First-principles data

| compound | symmetry | case | functional | remark | result |
|---|---|---|---|---|---|
| monoclinic Hf3Ta2AlC2 (hafnium tantalum aluminum carbide) | Cm | - | MACE-MPA-0 (machine-learned potential) | - | average volume per atom 16.2 Å³ per atom |
| tetragonal intermetallic SrCa2Au3(101) surface | P4/mmm | 6.9 Å film | DFT-PBEsol | - | density of states N(E) averaged over approximately E_F ± 0.2 eV 0.539 states/eV per atom |
| InAl3PAs3 | Pmm2 | Ga substituting for Al (site 3 of 3), 1 in 12 | DFT-r2SCAN | - | substitution energy E_sub 0.44 eV |
| tetragonal intermetallic Fe8Pt(100) surface | I4/mmm | 17.1 Å film | HISS | doubtful: it includes the strain energy of another functional's geometry | surface energy per unit area 1.49 J/m^2 |
| trigonal Mo3VS6Se2 | P3m1 | neutral Mo vacancy (site 2 of 3), 36-atom cell | r2SCAN+D3(BJ) | - | density of states N(E) averaged over approximately E_F ± 0.4 eV 0.322 states/eV per atom; spin polarization P close to the Fermi level -10.45 %; net spin magnetic moment per cell 2.962 μ_B; largest single-site spin moment (m_max) 1.080 μ_B |
| monoclinic AgCuS6 (silver copper sulfide) | C2/m | nanosheet, 1 layer | HSE06+D3(BJ) | - | work function 5.44 eV |
| monoclinic Cd4HgS3Te2 | Cm | P on the Te site (site 1 of 2), 1 in 6 | DFT-r2SCAN | - | lattice parameter a 7.452 Å; unit-cell edge length b 4.303 Å; lattice parameter c 17.96 Å; average nearest-neighbor distance at the 4-coordinate dopant site 2.495 Å; ΔV/V (per-atom volumes) -2.366 % |
| tetragonal Ni2B (nickel boride) | I4/mcm | Rh on the Ni site, 1 in 16 | DFT-PBEsol | - | substitution energy E_sub 0.37 eV |
| hexagonal Sc4InGaN2 (scandium indium gallium nitride) | P-6m2 | (11-20)-oriented surface, 6.4 Å film | DFT (LDA) | - | density of states N(E) averaged over approximately E_F ± 0.2 eV 0.753 states/eV per atom |
| rhombohedral SnZrBr6 (tin zirconium bromide) | R-3 | - | DFT-HSE06 | - | theoretical widest DOS gap near the Fermi level E_F 2.569 eV; theoretical energy gap between occupied and unoccupied states 2.569 eV |
| monoclinic KMgCuS2 (potassium magnesium copper sulfide) | P2/c | neutral Cu vacancy, 40-atom cell | PBEsol+U | - | net spin magnetic moment per cell 0.999 μ_B; largest single-site spin moment (m_max) 0.265 μ_B |
| triclinic NbSe2IBr | P-1 | nanosheet, 1 layer | r2SCAN+rVV10 | - | theoretical minimum direct band gap 1.414 eV |
| rhombohedral Rb3K2AgSb2 (rubidium potassium silver antimonide) | R-3m | (11-20)-oriented surface, 9.1 Å film | AM05 | - | E_vac − E_CBM 1.87 eV |
| orthorhombic intermetallic Ni2In5Au3Ag2 | Imm2 | - | optPBE-vdW | doubtful: it includes the strain energy of another functional's geometry | formation energy from the elements -0.02 eV per atom |
| monoclinic intermetallic Mg5Pt20Zn13Sn2 | C2/m | middle pair | DFT-HSE06 | doubtful: it includes the strain energy of another functional's geometry | E_int of the pair (< 0 for attraction) -0.010 eV |
| monoclinic Ca2AuAsO6 | C2/m | - | MACE-MPA-0 (machine-learned potential) | - | formation energy from the elements -1.87 eV per atom |
| tetragonal intermetallic Ta3Ni2(110) surface | I4/mmm | 8.9 Å film | HSEsol | doubtful: it includes the strain energy of another functional's geometry | surface energy per unit area 2.83 J/m^2 |
| hexagonal Ta4GaAlC2 (tantalum gallium aluminum carbide) | P-6m2 | (11-20)-oriented surface, 4.6 Å film | r2SCAN+D3(BJ)-ATM | - | density of states N(E) averaged over approximately E_F ± 0.2 eV 0.319 states/eV per atom |
| tetragonal intermetallic Sc10Ag8TlCd | I4/mmm | - | DFT-PBEsol | - | density of states N(E) averaged over approximately E_F ± 0.4 eV 1.006 states/eV per atom; energy relative to the composition-weighted average of Sc5Ag4Cd and Sc5Ag4Tl in their P4/mmm forms -3.127 meV per atom |
| tetragonal HgZn2SeTe2 | I-4m2 | neutral Zn vacancy, 30-atom cell, from the pure elements | DFT (LDA) | doubtful: it includes the strain energy of another functional's geometry | formation energy 2.22 eV |
| cubic intermetallic ZrFePd4 | F-43m | - | DFT (LDA) | doubtful: it includes the strain energy of another functional's geometry | formation energy from the elements -0.16 eV per atom |
| monoclinic CoNiInSb (cobalt nickel indium antimonide) | P2_1 | (100)-oriented surface, 4.9 Å film | DFT-PBEsol | - | total magnetic moment per atom 0.34 μ_B/atom |
| monoclinic GaAl2N3 (gallium aluminum nitride) | C2/m | (100)-oriented surface, 6.2 Å film | DFT-r2SCAN | - | ionization potential 4.79 eV |
| tetragonal intermetallic Ir5Co4(100) surface | I4/mmm | 7.8 Å film | DFT-HSE06 | not the ground state | density of states N(E) averaged over approximately E_F ± 0.2 eV 0.540 states/eV per atom; spin polarization P close to the Fermi level 8.23 %; largest single-site spin moment (m_max) 2.332 μ_B |